According to r2SCAN+rVV10, the niobium telluride NbTe$_{3}$ in P2$_{1}$/m, monoclinic has an energy of formation of -0.43 eV/atom.